Q: What does SevenNet-0 (machine-learned potential) give for IrRh$_2$Zn (I-4m2)?
A: The Hill shear modulus is 47.06 GPa, the VRH-averaged elastic modulus E is 132.2 GPa, the C$_{11}$ is 255.6 GPa, the C$_{12}$ is 220.2 GPa, the C$_{13}$ is 213.2 GPa and the C$_{33}$ is 266.4 GPa.